Calculated properties

We ran PBEsol on Si: silicon with 1 C and 1 Si added, in charge state +2, structure e82db6 and found that its energy change from the start is 0.38 eV.